First-principles data

| Formula | Space group | Functional | Unit cell dimension a [Å] | Unit-cell edge length b [Å] | Unit cell dimension c [Å] | Crystal density [g cm⁻³] | Nearest-neighbor distance averaged over all atoms [Å] | Shortest N–neighbor distance in the first coordination shell [Å] |
|---|---|---|---|---|---|---|---|---|
| TaW3N4 | Amm2 | GGA-PBE | 2.893 | 5.803 | 10.02 | 15.57 | 2.205 | 2.200 |